Computed values

ScGa4Al3N8 (Cm), neutral interstitial O (O_i), supercell of 32 atoms by DFT (PBEsol) -> calculated largest E_g near the Fermi energy 2.692 eV, calculated energy gap between occupied and unoccupied states 2.692 eV
Ga6P4SbAs (C222), neutral As-on-P antisite (As_P) (site 2 of 2), supercell of 48 atoms by HSE06 hybrid DFT -> calculated largest E_g near the Fermi energy 1.522 eV, calculated energy gap between occupied and unoccupied states 1.522 eV
chalcopyrite CuAlS2 (I-42d), Ge at the Cu position (Ge_Cu), 1 out of 10 by HSE06 hybrid DFT -> calculated largest E_g near the Fermi energy 1.700 eV, calculated energy gap between occupied and unoccupied states 0.562 eV, cell spin magnetic moment 1 μ_B, largest single-site spin moment (m_max) 0.294 μ_B; vs expt.: undoped CuAlS2 (chalcopyrite, I-42d): band gap = 3.49 eV (direct)
GaAlNSb (Cc), neutral Sb vacancy, 40-atom cell by AK13 -> calculated largest E_g near the Fermi energy 0.680 eV, calculated energy gap between occupied and unoccupied states 0.680 eV
minium (Pb3O4), Ir at the Pb position (Ir_Pb) (6-fold site), 1 out of 12 by DD-RSH-CAM -> calculated largest E_g near the Fermi energy 2.208 eV, calculated energy gap between occupied and unoccupied states 2.208 eV, cell spin magnetic moment 1 μ_B, largest single-site spin moment (m_max) 0.624 μ_B; vs expt.: undoped Pb3O4 (red lead, P42/mbc): band gap = 2.14 eV
CdHgSeTe (P2) by r2SCAN meta-GGA -> calculated largest E_g near the Fermi energy 0.462 eV, calculated energy gap between occupied and unoccupied states 0.462 eV
SnSi7C8 (Fmm2) by PBEsol+D3(BJ) -> calculated largest E_g near the Fermi energy 1.192 eV, calculated energy gap between occupied and unoccupied states 1.192 eV
Be2HgZnTe4 (P3m1) by HSE06 hybrid DFT -> calculated largest E_g near the Fermi energy 1.526 eV, calculated energy gap between occupied and unoccupied states 1.526 eV
CaAl2O4 (P21/m) by HSE06 hybrid DFT -> calculated largest E_g near the Fermi energy 6.945 eV, calculated energy gap between occupied and unoccupied states 6.945 eV
AgAlS2 (P3m1), Sn at the Al position (Sn_Al), 1 out of 9 by DFT (PBEsol) -> calculated largest E_g near the Fermi energy 0.967 eV, calculated energy gap between occupied and unoccupied states 0.000 eV; vs expt.: undoped AgAlS2 (chalcopyrite, I-42d): band gap = 3.13 eV
Ga6AlN7 (Cm) by r2SCAN meta-GGA -> calculated largest E_g near the Fermi energy 2.469 eV, calculated energy gap between occupied and unoccupied states 2.469 eV
Sr2SeBr2, Cl substituting for Br in a sheet, 1 in 14 by HSE03 (remark: doubtful: the step to a band edge, which was taken from another method's bands, may not hold here) -> calculated largest E_g near the Fermi energy 4.075 eV, calculated energy gap between occupied and unoccupied states 4.075 eV
Na3BS3 (C2/c), Cl substituting for S (site 2 of 2), 1 in 12 by HSE06 hybrid DFT -> calculated largest E_g near the Fermi energy 1.717 eV, calculated energy gap between occupied and unoccupied states 1.717 eV, cell spin magnetic moment 1 μ_B, largest single-site spin moment (m_max) 0.281 μ_B
Ca3Ga2P4 (C2/c), Pb at the Ga position (Pb_Ga), with 25% lead by r²SCAN+rVV10 -> calculated largest E_g near the Fermi energy 0.422 eV, calculated energy gap between occupied and unoccupied states 0.000 eV
Sn2CN2O (Pccn), Se substituting for N, 1 in 16 by DFT-LDA -> calculated largest E_g near the Fermi energy 0.655 eV, calculated energy gap between occupied and unoccupied states 0.000 eV
Hg3Zn5S8 (Pm), neutral Hg vacancy (V_Hg) (site 3 of 3), supercell of 32 atoms by HSE06 hybrid DFT (remark: doubtful: the moment doesn't fit the electron count, so bands are partly filled on this k-mesh) -> calculated largest E_g near the Fermi energy 1.526 eV, calculated energy gap between occupied and unoccupied states 0.000 eV, cell spin magnetic moment 1.5 μ_B, largest single-site spin moment (m_max) 0.282 μ_B